Computed values

1. unsupported (001) nanosheet comprising 6 cationic layers of orthorhombic Pca21-Hf0.5Zr0.5O2, polar axis c, Hf and Zr in alternate planes, with 1 × (F⁻ added on the positive face and H⁺ added on the negative face) per 26 Å² cell: r²SCAN+rVV10 (remark: not checked against measurements) Δd_1,2/d_bulk (cation layers counted from the positive-polarization face) -5.5 %, Δd_2,3/d_bulk (cation layers counted from the positive-polarization face) -0.8 %, Δd_3,4/d_bulk (cation layers counted from the positive-polarization face) -0.7 %, Δd_4,5/d_bulk (cation layers counted from the positive-polarization face) 0.4 %, Δd_5,6/d_bulk (cation layers counted from the positive-polarization face) -1.3 %